amorphous silicon oxycarbide with 9% C and no H (modelled as Si42C10O64), reaction Si-O + CH3OH → Si-OCH3 + H-O of one molecule with one Si-O bond, at one 1.66 Å bond picked as typical, with the attacked Si bonded to 3 O and 1 C, and the leaving O to 2 Si at an angle of 129° to the bond
functional: r²SCAN+rVV10
remark: not checked against measurements; the glass is a bond-switching model
relative energy ΔE of the reactant complex (free gas + empty glass = 0): -0.66 eV

H$_{12}$Si$_{108}$ model of a-Si:H with 10% H, reaction Si-H + NH3 → Si-NH2 + H2 of one molecule with one Si-H bond, one bond, 1.5 Å, low-TS site, attacked Si: H 1.50 Å, Si 2.35 Å, Si 2.36 Å, Si 2.38 Å, leaving H: 1 Si
functional: r²SCAN+rVV10
remark: not checked against measurements; a learned potential made the glass; other bonds change too; some cells of the glass have a lower form
relative energy ΔE of the reactant complex (free gas + empty glass = 0): -1.16 eV

amorphous phase of ZnSnO$_3$, reaction Zn-O + NH3 → Zn-NH2 + H-O of one molecule with one Zn-O bond, scission of one typical 1.91 Å bond, first shell of attacked Zn: 4 O, of departing O: 2 Zn + 1 Sn, O-centered angles involving this bond 103° and 117°
functional: rev-vdW-DF2 on r²SCAN+rVV10 geometries
remark: not checked against measurements; a learned potential made the glass; other bonds change too; the search is unsure in glasses with a metal; includes a lasting rearrangement of the glass
relative energy ΔE of the reactant complex (free gas + empty glass = 0): 1.99 eV

borosilicate glass with four B to 15 Si (modelled as Si30B8O72), reaction B-O + H2 → B-H + H-O of one molecule with one B-O bond, at one 1.37 Å bond picked for a low transition state, with the attacked B bonded to 3 O, and the leaving O to 1 B and 1 Si at an angle of 124° to the bond
functional: r²SCAN+rVV10
remark: not checked against measurements; the glass is a bond-switching model
relative energy ΔE of the reactant complex (free gas + empty glass = 0): -0.07 eV